Computed values

Formula & Case & Theory & Remark & Calculated change in the band gap on doping (between the host-like band edges) [eV] \\
\hline
BAs:Mg (F-43m, N_Mg = 5.7×10²⁰ cm⁻³, 1.56% of B sites) & periodically repeated neutral dopants, lattice constants fixed at the undoped r2SCAN values, no SOC & TASK on r²SCAN geometries & the same calculation in HSE06 missed its lab check & -0.129 \\